First-principles data

Q: What does r2SCAN give for BiRuSbO6 (P-31c)?
A: The average ruthenium spin moment with its induced spin polarisation included is 2 μB.

Q: What does r2SCAN shifted to the HSE06 gap give for CdCeK2O4 (P2/m, no. 10)?
A: The zero-frequency electronic refractive index is 1.91, the high-frequency dielectric constant is 3.63, the n(589 nm) is 1.95, the static electronic birefringence is 0.142, the 589 nm birefringence is 0.162 and the ν_d is 26.

Q: What does r2SCAN+rVV10 give for AuHg2CsBr8 (P-1, no. 2)?
A: The average partial charge on cesium by Bader partitioning is 0.87 e, the average partial charge on mercury by Bader partitioning is 0.69 e, the average partial charge on gold by Bader partitioning is 0.55 e and the average partial charge on bromine by Bader partitioning is -0.35 e.

Task: estimate the r2SCAN result for InZnMgLa (F-43m, no. 216).
Answer: modulus of rigidity (G) 18.1 GPa, Young's modulus 48.6 GPa, Poisson coefficient 0.35, mass per unit volume 5.81 g/cm³, B 52.4 GPa and A_U 0.09

Q: What does r2SCAN give for DyZnIn (P63/mmc)?
A: The per-atom electron population of the occupied In(5p) states is 2.9 and the band center ε_5p − E_F of occupied In states is -2.16 eV.

Q: What does r2SCAN+rVV10 give for Bi6YLa5 (C2/m, no. 12)?
A: The average partial charge on lanthanum by Bader partitioning is 1.55 e, the average partial charge on yttrium by Bader partitioning is 1.72 e and the average partial charge on bismuth by Bader partitioning is -1.58 e.

Q: What does r2SCAN+U give for CeLiCsCl5 (C2/c, no. 15)?
A: The average atomic basin volume of cesium from Bader analysis is 39.6 Å3, the average atomic basin volume of lithium from Bader analysis is 3.9 Å3, the average atomic basin volume of cerium from Bader analysis is 20.1 Å3 and the average atomic basin volume of chlorine from Bader analysis is 38.0 Å3.

Q: What does r2SCAN give for Pt12Mg3Sb (P4/mmm, no. 123)?
A: The optical reflectivity R at 450 nm is 60 %, the optical reflectivity R at 550 nm is 63 %, the optical reflectivity R at 633 nm is 65 % and the optical reflectivity R at 650 nm is 65 %.

Task: estimate the r2SCAN+U result for RhNiLa2O6 (C2/m, no. 12).
Answer: per-atom electron population of the occupied Rh(4d) states 6.9, band center ε_4d − E_F of occupied Rh states -3.43 eV, per-atom electron population of the occupied O(2p) states 4.9 and band center ε_2p − E_F of occupied O states -3.30 eV

Task: estimate the r2SCAN+U result for USrRbO4 (I4mm, no. 107).
Answer: in-plane electron effective mass m*_ab 2.4 m0

Task: estimate the r2SCAN result for RuCuZnAl (Pmmm).
Answer: ω_p 5.49 eV, rms band velocity at the Fermi level 6.92 ×10⁵ m/s, ρλ 12.2 ×10⁻¹⁶ Ω m², ω_p,min 4.77 eV, highest plasma frequency ω_p in any direction 6.36 eV and product of bulk resistivity and mean free path (ρ_0λ) along the optimal axis 9.94 ×10⁻¹⁶ Ω m²

Q: What does r2SCAN+U shifted to the HSE06 gap give for CoK2O2 (P2_1/c, no. 14)?
A: The principal refractive index at 589 nm (axis inclined 16° to c) is 1.73, the real part of the refractive index for E ∥ b at 589 nm is 1.77 and the principal refractive index at 589 nm (43° from a) is 1.85.